Computed values

HSE06 predicts that Ca6O4SeS (P-3m1) has a calculated maximum bandgap in the neighbourhood of the Fermi energy of 2.106 eV and a calculated energy gap between occupied and unoccupied states of 2.106 eV. PBEsol gives neutral V_O (site 4 of 8) in Ga3AlGeO8 (Cm, No. 8) (26-atom supercell) a mean outward displacement of first-shell atoms from the defect site of -0.117 Å and a max. displacement of host atoms of 0.330 Å. PBEsol predicts that a (100) film of VO2 (about 11 Å thick, with S for the outermost O) has a magnetization M of 0.32 μB per atom. LAK gives Bi_Sn in SnCSi6 (R3m, No. 160) (1/4 substitution) a D(E) averaged from about 0.4 eV below to about 0.4 eV above E_F of 0.118 states/eV per atom. optB88-vdW predicts that In substituting for Pt in TaPtSe4 (P-3m1) (1 in 4) (remark: doubtful: it includes the strain energy of another functional's geometry) has an energy of substitution of 0.17 eV. revPBE predicts that a film with its surfaces parallel to the (111) planes of gold (approximately 7 Å thick, with Pd on the outermost Au sites) has a work function of 5.01 eV. PET-MAD-S 1.6 (machine-learned potential) predicts that InB2N3 (Cmc21, No. 36) has an E_form of -0.69 eV atom⁻¹. PBEsol predicts that a (100)-oriented surface of PtNiGeSi (Pmn21, No. 31) (7.0 Å thick) has a work function of 4.84 eV. r2SCAN predicts that neutral V_N (next to 2 Al and 4 Sc) in ScAlN2 (C2/m, No. 12) (24-atom supercell) has a mean outward displacement of first-shell atoms from the defect site of 0.036 Å and a max. displacement of host atoms of 0.117 Å. LAK gives a sheet of Bi3SbS2Te4 (remark: doubtful) a valence band maximum below the vacuum level of 5.25 eV. LDA gives a sheet of PbZnO2 (P4mm) (1 layer) an energy of cleavage of 0.46 J m-2. PBEsol+D3(BJ) predicts that the (11-20) surface of In2AlNP2 (P3m1) (5.8 Å film) has a valence band maximum below the vacuum level of 4.98 eV. SevenNet-0 (machine-learned potential) predicts that MgZnO2 (P-4m2, No. 115) has a mean atomic volume of 12.4 Å³ per atom. PET-OMat-S (machine-learned potential) predicts that a (010)-oriented surface of Ti2CoCu (P21/m, No. 11) (4.5 Å thick) has a surface energy of 2.09 J m-2. PBEsol predicts that the (100) surface of Pd2GeSi (P21) (4.9 Å film) has a mean distance to the closest neighbouring atom of 2.459 Å, a film thickness measured between the outermost atomic centers of 3.350 Å and a separation of the closest pair of atoms of 2.398 Å. LDA predicts that neutral V_Mo (site 2 of 3) in WMo3S4Te4 (Pm, No. 6) (24-atom supercell) (remark: doubtful) has a net spin magnetisation per cell of 0.304 μB and a maximum spin magnetic moment on a single atom of 0.138 μB. PBEsol predicts that Zn_Co in hcp cobalt metal (dopant: Zn, 4.17%) has an a of 2.462 Å, a lattice constant c of 3.983 Å, an average distance from the dopant site to its 12 nearest neighbors of 2.484 Å and a relative variation of the volume per atom of 0.748 %. SCAN predicts that a (100)-oriented surface of monoclinic InGaO3 (C2/m, No. 12) (19.0 Å thick) (remark: doubtful: it includes the strain energy of another functional's geometry) has a surface energy of 0.59 J m-2. LDA predicts that the (11-20) surface of Cd2SeTe (P3m1) (8.9 Å film) has a valence band maximum below the vacuum level of 5.70 eV. r2SCAN predicts that Ti substituting for Bi in Cs2AgBiCl6 double perovskite (Fm-3m) (1 in 4) has a calculated maximum bandgap in the neighbourhood of the Fermi energy of 1.587 eV and a calculated energy gap between occupied and unoccupied states of 0.000 eV. Experiment gives undoped Cs2AgBiCl6 (elpasolite (double perovskite), Fm-3m) a band gap of 2.77 eV (powder, indirect). PBEsol gives a (001)-oriented surface of Na4ZnCdS4 (I222, No. 23) (16.3 Å thick) a valence band maximum below the vacuum level of 4.85 eV. PBE predicts that F substituting for O (2-fold site) in Cs2SrV4O12 (P4/mmm) (8.33% F) has a net spin magnetisation per cell of 1 μB and a maximum spin magnetic moment on a single atom of 0.264 μB. PET-OMat-S (machine-learned potential) predicts that the (110) surface of AgPb (Pm-3m) (15.5 Å film) has a surface energy of 0.30 J m-2. MACE-MPA-0+D3(BJ) (machine-learned potential) predicts that a (100)-oriented surface of lithium metatantalate (Cmcm, No. 63) (13.2 Å thick) has a surface energy of 0.38 J m-2.